Computed values

[PBE] YCoGa5 in P4/mmm, #123: average volume per atom = 17.4 Å³/atom